Computed values

Calculations on a Ta-on-Cu substitution in Ba2CuO3 (space group Immm) (sublattice concentration 1/5) with GGA-PBEsol yield a DOS within ~0.4 eV of EF of 0.164 states/eV per atom.
Calculations on Hf3Nb3Pd4Al6 (space group Amm2) with rev-vdW-DF2 yield a calculated energy gap of 0.00 eV.
With HISS, we obtain for a (010) film of GdSi (ca. 8 Å thick, outermost gadolinium exchanged for lanthanum) a calculated energy gap of 0.00 eV.
With r²SCAN+SOC, we obtain for Pt2CuAl (space group Pmmm) a volume per atom of 13.7 Å³ per atom.
With HSE12s, we obtain for a neutral Hg vacancy defect in Hg2NbF6 (space group P-31m) (27 atoms per supercell) a DOS within ~0.4 eV of EF of 0.060 states/eV per atom.
Calculations on Fe5Al4Si (space group P4/mmm) with LDA+SOC yield a DOS within ~0.2 eV of EF of 1.081 states/eV per atom, a highest spin moment of any atom of 0.694 μB and a magnitude of the largest atomic orbital magnetic moment of 0.039 μB.
With PET-OMat-S (machine-learned potential), we obtain for a neutral Rh-on-Pt antisite in Rh5Pt (space group P-62m) (36-atom cell, Rh-rich) a ΔEf of 0.24 eV.
With r²SCAN, we obtain for F substituting for O (site 5 of 7) in BaV2P4O14 (space group P-1) (1 in 28) a total spin moment per cell of 9 μB and a highest spin moment of any atom of 1.990 μB.
With SevenNet-0 (machine-learned potential), we obtain for La2Pd2Al3GaGe2 (space group C2) a largest normal-mode wavenumber at the simulation cell's Brillouin-zone center of 341.2 1/cm and a mixing enthalpy with respect to Imm2 LaPdGa2Ge and Imm2 LaPdAl2Ge of 3.177 meV per atom.
Calculations on LuLaO2 (space group R-3m) with WC (remark: doubtful) yield an average electron speed at the Fermi level of 4.606 10⁵ m/s.
With PBEsol+DMFT, we obtain for a (100) film of Rb2NaMnF6 (film thickness ~12 Å) a largest paramagnetic-state d-shell local moment at long times of 3.918 μB and a largest instantaneous d-electron local moment of 3.969 μB.
Calculations on Hf substituting for W in WAs2 (space group C2/m) (1 in 12) with GGA-PBEsol yield a substitution energy E_sub of -1.83 eV.
With HSE, we obtain for a Te-on-P substitution in rock-salt InP (sublattice concentration 1/27) (remark: doubtful) a DOS within ~0.4 eV of EF of 0.324 states/eV per atom.
Calculations on a neutral native Zn interstitial in Sr4Zn3Ge (space group Pmm2) (32 atoms per supercell) with SOGGA11 yield a DOS within ~0.4 eV of EF of 0.688 states/eV per atom.
With GGA-PBEsol, we obtain for CsLi2BiBr6 (space group R-3) (remark: without LO-TO splitting) a highest Γ-point phonon frequency of 256 1/cm.
Calculations on the (100) face of Co3Si (space group Cmcm) (slab thickness = 9.3 Å) with GGA-PBEsol yield a surface energy σ of 3.23 J m⁻².
With GGA-PBEsol, we obtain for Ni substituting for Cu in ZrCuGeAs (space group P4/nmm) (1 in 8) a substitution energy E_sub of -0.52 eV.
With HSE, we obtain for a vanadium-on-W substitution in WN2 (space group Fd-3m) (6.25% V substitution) a calculated largest Eg near the Fermi energy of 1.278 eV and a calculated E_LUMO − E_HOMO of 0.000 eV.
Calculations on Ti6CuZn (space group P4/mmm) with HISS yield a DOS within ~0.4 eV of EF of 0.851 states/eV per atom.
With GGA-PBEsol, we obtain for the (100) face of Zn6S5Se (space group C2) (slab thickness = 17.2 Å) an ionisation energy of 5.91 eV.
With PET-OMat-S+D3(BJ) (machine-learned potential), we obtain for a S-on-As substitution in CuGa3As2Te2 (space group P-4m2) (sublattice concentration 1/8) a substitution energy E_sub of -0.09 eV.
Calculations on Au4Zn3In (space group P4/mmm) with r²SCAN+SOC yield a DOS within ~0.4 eV of EF of 0.231 states/eV per atom.
With HSE, we obtain for GaAl2AsSb2 (space group Cm) an a-axis length of 14.06 angstrom, a cell parameter along the b axis of 4.239 angstrom, a unit-cell edge length c of 5.992 angstrom, a mass per unit volume of 4.544 g/cm^3, an average nearest-neighbor distance ⟨dNN⟩ of 2.533 angstrom and a cell angle beta (conventional cell) of 115.2 degrees.
Calculations on B substituting for Si in AgCuZnSiTe4 (space group I-4) (1 in 4) with r²SCAN yield a substitution energy E_sub of 1.21 eV.
Calculations on a Mn-on-Be substitution in zinc-blende BeS (sublattice concentration 1/27) with r²SCAN yield an a-axis length of 4.897 angstrom, a mean distance between the dopant and its 4 nearest neighbours of 2.313 angstrom and a change in average atomic volume of 1.754 %.
Calculations on the (100) face of RuPS (space group P21/c) (slab thickness = 16.0 Å) with GGA-PBEsol yield an ionisation energy of 5.27 eV.
With HISS+SOC, we obtain for a (010) film of Rb2AgNbS4 (film thickness ~14 Å) an ionisation energy of 5.75 eV.
Calculations on Cu3Ge (space group P63/mmc) with GGA-PBEsol yield a DOS within ~0.4 eV of EF of 0.271 states/eV per atom.
With r²SCAN, we obtain for a C-on-N substitution (next to 4 Ti and 2 Zr) in ZrTi3N4 (space group I4/mmm) (sublattice concentration 1/16) a substitution energy E_sub of 1.60 eV.
With HSE, we obtain for the (101) face of Ba5Sr4Mg (space group P4/mmm) (slab thickness = 12.9 Å) (remark: doubtful: it includes the strain energy of another functional's geometry) a surface energy σ of 0.41 J m⁻².
Calculations on a Fe-on-Ru substitution in TiTa3RuCo7 (space group R3m) (sublattice concentration 1/4) with GGA-PBEsol yield an a-axis length of 4.702 angstrom, a unit-cell edge length c of 23.28 angstrom, a mean distance between the dopant and its 6 nearest neighbours of 2.359 angstrom and a change in average atomic volume of -0.657 %.
With optB88-vdW, we obtain for a (001) film of La2Ni3Si2 (about 12 Å thick, orientation given in the ordered crystal's axes, with palladium in place of the outermost nickel) an E_vac − EF of 4.02 eV.